First-principles data

formula & case & theory & remark & result \\
\hline
polycrystalline C11b MoSi2 interconnect line with no liner & depth-to-width ratio 2, at 295 K, specularity p = 0, grain length equal to conductor width & r2SCAN + a Boltzmann-Landauer line model & not checked against measurements; some of the line model's inputs missed their lab checks; the grain boundaries' resistance may depend on the cell; the grain boundaries' resistance may not be converged & R_line per unit length at trench CD = 8 nm 35400 Ω/μm; R_line per unit length at trench CD = 10 nm 18300 Ω/μm; R_line per unit length at trench CD = 15 nm 5540 Ω/μm; R_line per unit length at trench CD = 20 nm 2390 Ω/μm; R_line per unit length at trench CD = 50 nm 171 Ω/μm \\
HfO2/SiO2 on Si(110) & Si dangling bond (backed by three Si, a centre of the Pb family) near the interface, 0.7 Å into the Si from interface 1, the upper (110) face of Si against SiO2, total charge 0, reaction: Si• + H2 → Si-H + H & r²SCAN & one path at one site in one model; a doubtful saddle; no saddle lies above both ends; the same calculation in HSE06 missed its lab check & Ea,fwd 1.04 eV \\
pair of neutral Sc and Mo atoms in vacuum & spin-polarized (unrestricted), lowest state found & scalar-relativistic r2SCAN & - & expectation value of the total spin-squared operator S² at r = 1.2 Å 0.75; expectation value of the total spin-squared operator S² at r = 1.3 Å 0.75; expectation value of the total spin-squared operator S² at r = 1.4 Å 0.75; expectation value of the total spin-squared operator S² at r = 1.5 Å 0.75; expectation value of the total spin-squared operator S² at r = 1.6 Å 0.76; expectation value of the total spin-squared operator S² at r = 1.8 Å 3.82 \\
hydroxylated monoclinic HfO2(-111), with 2.3 terminal OH and 2.3 bridging OH per nm² & etch step *Hf + *OH + HF(g) → *Hf-F + H2O(g) (HF turning OH into H2O), 1.31 nm² cell & HSE06-D3(BJ)//r2SCAN+rVV10 & not checked against measurements; a barrierless path may exist; a higher saddle may lie on the way; a lower path may exist; the saddle covers only a later part of the step; the saddle covers only part of the step & reverse barrier height referenced to the adsorbed products 0.04 eV \\
amorphous oxide with a metal composition of In:Ga:Zn = 5:1:6 & O atom (neighbours Zn at 1.98 Å (which has 5 O), Zn at 1.99 Å (5 O), Zn at 2.00 Å (5 O), In at 2.12 Å (5 O)), defect-free, melt-quenched sample 4, broadened by 1 eV, energy scale aligned to the experimental peak of ZnO & LAK with a full core hole on r2SCAN geometries & not checked against measurements; a learned potential made the glass & σ_peak (O K-edge absorption, 1st of 3 peaks) 1.14 Mb; X-ray absorption cross-section σ at the 2nd of 3 O K-edge peaks 0.46 Mb; O K-edge NEXAFS cross section at the 3rd of 3 maxima 0.49 Mb \\
clean Ge(001)-(2×1) & reaction BH3(g) → BH2* + H* (dissociative adsorption) at the two atoms of one dimer (bare Ge and bare Ge), 2.56 nm² supercell & rev-vdW-DF2//r2SCAN+rVV10 & not checked against measurements; other bonds change too & energy change on going from the separated reactants to the product -1.22 eV \\
V_O defect in the vicinity of the polar-face 4H-SiC/nitrided SiO2 interface & 0.4 Å into the amorphous SiO2 from interface 1, the Si face, (0001), of 4H-SiC against nitrided SiO2, total charge 0, reaction: Si-Si + H2O → Si-OH + H-Si & r²SCAN & one path at one site in one model; may include a change elsewhere in the stack; an end point may not be fully relaxed; not checked against measurements & Ea,fwd 0.97 eV; activation energy for the reverse reaction, Ea,r 1.94 eV; ΔE_rxn -0.96 eV \\
A15 Ta3Sn & DFT-r2SCAN optimised crystal structure & r2SCAN + Boltzmann transport with a constant relaxation time & this method missed its lab check on Hall coefficients for a constant mean free path & weak-field ordinary Hall coefficient at 295 K 4.62 ×10⁻¹⁰ m³/C \\